First-principles data

formula & symmetry & case & theory & remark & result \\
\hline
monoclinic HfO2 & P21/c & Y on Hf's site next to interstitial Li, charge +1, spin 1/2, about C1 symmetry, nucleus: O with 2 Hf at 2.10 to 2.23 Å and 1 Y at 2.28 Å, with the most spin & HSE & a lower, rearranged state exists & isotropic ¹⁷O hyperfine coupling a -43.8 MHz; axial ¹⁷O hyperfine coupling b (A∥ = a + 2b) -120 MHz; quadrupole coupling eQVzz/h of ¹⁷O -14.4 MHz; field-gradient asymmetry η 0.09; net spin on the atom (in its Voronoi cell) 0.804 electrons; net s spin on the atom (in its PAW sphere) 0.011 electrons \\
clean Cu(111) surface after addition of 6.1 O/nm² & - & recoil ejection of O from the surface, single trajectory, topmost O bonded to 3 Cu atoms of the slab and given 4.79 eV of kinetic energy along the outward normal, 0.66 nm² supercell, T = 0 K & r²SCAN molecular dynamics & - & force pulling the O back (at 7.44 fs) 4.14 eV/Å; force pulling the O back (at 17.3 fs) 2.18 eV/Å; force pulling the O back (at 31.3 fs) 1.22 eV/Å; force pulling the O back (at 49.21 fs) 0.55 eV/Å; force pulling the O back (at 76.21 fs) 0.20 eV/Å \\
Ga–N bond scission in GaF$_{2}$(H$_{2}$O)-NHGa(OH)$_{2}$(H$_{2}$O), a molecular model of GaN, via acidic hydrolysis with H$_{3}$O⁺ in water & - & 3 extra explicit H2O, [etchant] = 1 M, hydrolysis pathway & ωB97M-V/SMD//B3LYP-D4 & this method missed its lab check; the metal has fewer neighbors than in many solids, so may react far more easily than its film; the metal may hold too few waters; ωB97M-V's barriers on metals are below measured ones; forms with a further bridge, which can be much lower, were left out & Gibbs energy barrier at 25 °C (largest rise from the reactants or any minimum reached first) 79.8 kJ/mol; log10 of the Eyring rate per bond in s⁻¹ (25 °C, 1 mol/L of etchant) -1.2 \\
amorphous Ga2O3 & - & O atom (bonded to 3 Ga; 1.44 Å from the defect) at an O vacancy (charge 0; the missing O was bonded to 4 Ga; nearest metals Ga at 2.0 Å, Ga at 2.1 Å, Ga at 2.3 Å, Ga at 2.3 Å and Ga at 3.1 Å) & r²SCAN & such values missed their lab check; a learned potential made the glass & quadrupole coupling C_Q of ¹⁷O 5.17 MHz; field-gradient asymmetry η 0.04 \\
zirconium nitride (ZrN) & Fm$\bar{3}$m & iron diffusion via vacancies, substitutional on the Zr site, paired with V_Zr & optB86b-vdW on r²SCAN geometries & not checked against measurements & solute-vacancy binding energy (positive if they attract) 0.05 eV \\
CuBe & Pm$\bar{3}$m & tensile axis ∥ [111], all other σ$_{ij}$ = 0 & RPBE & past the first instability in r2SCAN & true tensile stress (at 12.5% tensile strain) 19.9 GPa; true tensile stress (at 15% tensile strain) 21.5 GPa; true tensile stress (at 17.5% tensile strain) 22.5 GPa; true tensile stress (at 20% tensile strain) 23.0 GPa; true tensile stress (at 22.5% tensile strain) 23.3 GPa; true tensile stress (at 25% tensile strain) 23.3 GPa \\
non-crystalline Ga-Zn oxide of metal composition Ga:Zn = 2:1 & - & O atom (bonded to 2 Ga and 1 Zn; 2.20 Å from the defect) at an O vacancy (charge +2; the missing O was bonded to 2 Ga and 1 Zn; nearest metals Ga at 1.9 Å, Ga at 2.1 Å, Zn at 2.5 Å, Ga at 3.4 Å and Ga at 3.5 Å) & r²SCAN & such values missed their lab check; a learned potential made the glass & quadrupole coupling C_Q of ¹⁷O 5.64 MHz; field-gradient asymmetry η 0.65 \\
isolated Ru atom on Ir(111) precovered with 1/4 monolayer of C & - & - & r²SCAN+rVV10 & not checked against measurements; the search for paths was incomplete; the added element's arrangement is assumed & hopping diffusion barrier in the easiest direction 1.416 eV \\
amorphous In-Ga-Zn-O (In:Ga:Zn = 2:1:2) & - & Ga atom (bonded to 5 O; 2.94 Å from the defect) at an O vacancy with one H 2.3 Å away (charge -1; as H on metal; the missing O was bonded to 2 In and 1 Zn; the metals nearest to the vacant site are In at 1.6 Å, In at 1.8 Å, Zn at 2.3 Å, Zn at 2.8 Å and Zn at 3.3 Å) & HSE06 on r²SCAN geometries & such values missed their lab check; a learned potential made the glass; metals trap two of the electrons, and in HSE06 such forms are almost never as stable as charge +1 & quadrupole coupling C_Q of ⁷¹Ga -21.0 MHz \\
the gas-phase ligand exchange Sn(CH3)2Cl2 + Al(CH3)3 → Sn(CH3)3Cl + Al(CH3)2Cl & - & - & CCSD(T)//ωB97X-D3(BJ) & not checked against measurements & reaction enthalpy at 298 K -66.5 kJ/mol \\
Si(100)-(2×1), with one Br on each dimer atom & - & one impact of a neutral 25 eV F atom, incident along the normal, on a line that passes 0.93 Å from Br 2.1 Å above the top and 0.70 Å from Si at the top, slab at 0 K, at the moment of the greatest force on the projectile & RPBE on r²SCAN geometries & not checked against measurements; one trajectory, not a mean & potential energy (relative to the slab at rest and the projectile far away) 13.89 eV \\
ordered In$_{0.5}$Al$_{0.5}$P & P$\bar{4}$m2 & ruthenium interstitial defect & DD-RSH-CAM & - & distance from the Ru atom to its nearest neighbour, P (charge +2) 2.54 Å; distance from the Ru atom to its nearest neighbour, Al (charge +1) 2.52 Å; distance from the Ru atom to its nearest neighbour, Al (charge 0) 2.46 Å; distance from the Ru atom to its nearest neighbour, P (charge -2) 2.47 Å \\
monoclinic zirconia & P2$_{1}$/c & substitutional palladium impurity at the zirconium site, M$_{tot}$ = 1 μ_B at q = +1, M$_{tot}$ = 0 μ_B at q = 0 & r²SCAN & the same atoms are lower as another defect & mass-weighted displacement ΔQ between the charge states (+1/0) 2.00 amu^½ Å; largest displacement of an atom between the charge states (+1/0) 0.13 Å \\
α-Al$_{2}$O$_{3}$(0001) (hydroxylated, bridging OH: 15.3 nm⁻²) & - & band of the O-H stretch of hydrogen-bonded OH bonded to two Al (the higher in wavenumber of 2 such; one mode per cell) at the reacting site before the step O-SiMe3* + ZnEt2 → O-ZnEt* + SiMe3Et (earlier: SiMe3(NMe2) binds at O-H and loses NMe2 as HNMe2), slab model with a cell area of 1.4 nm² & rev-vdW-DF2 & not checked against measurements & infrared intensity (per cell, field normal to the surface) 140 km/mol \\
ordered Hf$_{0.5}$Zr$_{0.5}$O$_{2}$ & Pc & substitutional yttrium impurity at the zirconium site neighboring a substitutional tantalum impurity at the hafnium site, polar orthorhombic phase, Hf and Zr in alternate (001) planes, charge 0, atom: Y with 8 O at 2.19 to 3.05 Å, part of the defect & PBEsol ΔSCF on r²SCAN geometries & such values missed their lab check, which had only other elements & core-level Y 3d binding-energy shift (relative to Y on Hf's site at charge -1) 0.26 eV \\
amorphous In-Ga-Zn-O (In:Ga:Zn = 2:3:1) & - & O atom (bonded to 3 In and 1 Zn; 2.65 Å from the defect) at an O vacancy holding one H (charge -1; as H on metal; the missing O was bonded to 3 In and 1 Ga; nearest metals Ga at 2.0 Å, In at 2.3 Å, In at 2.3 Å, In at 2.4 Å and Ga at 2.8 Å) & LAK on r²SCAN geometries & such values missed their lab check; a learned potential made the glass; it may ionize in a larger cell; metals trap two of the electrons, and in HSE06 such forms are almost never as stable as charge +1; includes a lasting rearrangement of the glass & quadrupole coupling C_Q of ¹⁷O -3.61 MHz \\
O vacancy near the interface of Al$_{2}$O$_{3}$/SiO$_{2}$ on the (001) surface of Si & - & depth 0.9 Å in a-SiO$_{2}$ from interface 4, the lower face of Si(001), with 2 Si nearest neighbours & HSE & one site in one model; shallow levels aren't counted & stable charge across the gap of Si 0.00 e \\
cobalt disilicide (CoSi$_{2}$) & Fm$\bar{3}$m & dissolved Os, element-rich limits at μ$_{i}$ = μ$_{i}$(pure element) or where a vacancy formation energy reaches zero, other compounds neglected & PBEsol on r²SCAN geometries & the same calculation in r2SCAN missed its lab check; this route is in doubt & equilibrium activation energy of diffusion by Co vacancies, from its most stable site (Co-rich) 5.62 eV; equilibrium activation energy of diffusion by Co vacancies, from its most stable site (Si-rich) 2.62 eV \\
ordered AlSb$_{0.75}$As$_{0.25}$ & P$\bar{4}$3m & carbon interstitial defect, chemically ordered alloy & HSE & a lower state may be missing; this method missed its lab check on levels & zero phonon line (hole capture at charge -1) 0.85 eV; relaxation energy (hole capture at charge -1) 0.74 eV \\
amorphous In-Ga oxide (In:Ga = 1:5) & - & O atom (bonded to 4 Ga; 3.81 Å from the defect) at interstitial H (charge +1; as a hydroxyl; nearest metals Ga at 2.4 Å, Ga at 2.5 Å, Ga at 2.6 Å, Ga at 3.0 Å and Ga at 3.4 Å) & r²SCAN & such values missed their lab check; a learned potential made the glass & quadrupole coupling C_Q of ¹⁷O 2.52 MHz; field-gradient asymmetry η 0.79 \\
Pca21-phase HfO$_{2}$ doped with 3.12% La and 3.12% Y (cation-site basis) and containing 1.56% compensating O vacancies (O-site basis) & - & σ = 0, single SQS configuration, Hf$_{30}$LaYO$_{63}$ & LDA & not checked against measurements & lattice constant a 5.200 Å; lattice constant b 4.993 Å; lattice constant c 5.030 Å \\
missing As atom near the Al$_{2}$O$_{3}$/In$_{0.5}$Ga$_{0.5}$As(001) interface, As-terminated on the In$_{0.5}$Ga$_{0.5}$As side & - & 6.8 Å into the In$_{0.5}$Ga$_{0.5}$As from interface 1, the upper As-terminated (001) face of In$_{0.5}$Ga$_{0.5}$As against Al$_{2}$O$_{3}$, site bonded to 2 Ga + 2 In & TASK & one site in one model; the defect moves or rebonds away from this site; includes a wider rearrangement of the stack; not converged with the cell's size; the same calculation in HSE06 missed its lab check & effective correlation energy U (charge -2) -0.34 eV \\
oxidative addition RhH(CO)$_{3}$(g) + Cl$_{2}$(g) → RhHCl$_{2}$(CO)$_{3}$(g) & - & - & ωB97X-D3(BJ) & the path may end in a higher isomer of the product & Cl-Cl distance (broken bond, in the product) 4.67 Å; Cl-Cl Mayer bond order (broken bond, in the product) 0.07; Rh-Cl distance (new bond in the product) 2.34 Å; Rh-Cl Mayer bond order (new bond in the product) 0.93; Hirshfeld charge on the Rh in the product 0.30 e \\
Rh(C2H4)2Cp adsorbed on Rh(100) & - & - & r²SCAN+rVV10//rev-vdW-DF2 & the same calculation in rev-vdW-DF2 missed its lab check; an adsorbate's ring lies on the surface, and has nearly left its metal; some starts fell apart, so it may be short-lived & formation energy (against Rh(C2H4)2Cp(g)) -4.07 eV; formation energy (against Rh(s), CH4(g) and H2(g)) 7.44 eV \\
adsorbate-free W (110) facet & - & C atom (bonded to 3 H and C; 4.2 Å above the adsorbate-free surface's top heavy atom) of intact adsorbed ZnEt2, θ = 0.88 nm⁻² & RPBE ΔSCF on r²SCAN+rVV10 geometries & not checked against measurements; at best metastable, as a reacted form is lower; a charge-transfer final state, so the main line may lie higher & core-level C 1s binding-energy shift (relative to C bonded to 3 H and C in gaseous ZnEt2, after adding the adsorbate-free surface's work function) -1.26 eV \\
Ge(111), with one H on each top Ge atom & - & etch step (*Ge)SiBr3 + HF(g) → *GeH + SiBr3F(g) (HF breaking the last Si-Ge back bond), 1.25 nm² cell & r²SCAN+rVV10 & its k-points omit Γ, so the gap may be too wide & highest occupied level of the slab (before the step, relative to vacuum) -4.95 eV; lowest unoccupied level of the slab (before the step, relative to vacuum) -3.46 eV; highest occupied level of the slab (after the step, with any gaseous product gone, relative to vacuum) -4.69 eV \\
ordered Mg$_{0.5}$Zn$_{0.5}$Se & P$\bar{4}$m2 & potassium interstitial defect, atomically ordered alloy, each species in equilibrium with its pure elemental phase & r²SCAN+rVV10 with HSE06 band edges & a lower state may be missing; not checked against measurements & formation energy with Fermi level in mid gap 0.74 eV; most stable charge with Fermi level in mid gap 1 e \\
vapor-phase conversion of Zn(C$_{2}$H$_{5}$)$_{2}$ and NH$_{2}$ into Zn(C$_{2}$H$_{4}$)(C$_{2}$H$_{5}$) and NH$_{3}$ by an abstraction mechanism & - & - & ωB97X-D3(BJ) & - & C-H distance (reacting bond in the first reactant) 1.10 Å; C-H Mayer bond order (reacting bond in the first reactant) 0.98; Hirshfeld charge on the Zn in the first reactant 0.48 e; Hirshfeld charge on the C at the reaction site in the first reactant -0.14 e \\
C-type yttrium oxide & - & substitutional scandium impurity at the yttrium site, charge +1, spin 1/2, on the Y site with 6 O at a mean 2.28 Å, about C1 symmetry, nucleus: O with 4 Y at 2.22 to 2.40 Å, 2.88 Å from the atom with the most spin & r²SCAN on HSE06 geometries & - & quadrupole coupling eQVzz/h of ¹⁷O -2.08 MHz; net spin on the atom (in its Voronoi cell) 0.118 electrons \\
(O$_{2}$)_i in amorphous In–Ga–Zn–O (In:Ga:Zn = 2:1:1) & - & for E$_{F}$ at the CB minimum and a reservoir of O$_{2}$ gas, at the edge of a void where it settles at charge 0 as triplet O$_{2}$ with a 2.56 Å O–In bond, the remaining O having zero metal coordination & HSE06 (relaxed in HSE06) & a learned potential made the glass; not checked against measurements, and a related check on crystals missed; without dispersion; one site in one model & formation energy (charge 0) 1.05 eV; formation energy (charge -1) 0.26 eV; formation energy (charge -2) -0.29 eV \\
Mn on the Mo site at the (114)[1$\bar{1}$0] symmetric tilt grain boundary in C11b MoSi$_{2}$ & - & one segregated atom for every 0.81 nm² of boundary & GGA-PBEsol & not checked against measurements & segregation energy from a substitutional site in bulk MoSi2 (negative if bound) (most stable site) -0.66 eV \\
clean (010)-oriented NiSi surface (Pnma convention, b shorter than a and c) & - & Si atom (bonded to 4 I, and to Si of the surface) of intact adsorbed SiI4, θ = 0.89 nm⁻² & r²SCAN on r²SCAN+rVV10 geometries & the thin slab distorts; the surface is metastable, as it has a lower form; partly dissociated, with a bond stretched by over 18%; at best metastable, as a reacted form is lower & Bader charge of Si (ground state) 0.82 e; Bader charge of Si (with the core hole, counting its charge) 0.02 e; adsorbate's gain of Bader electrons with the core hole (which overstates the charge transfer) 1.16 \\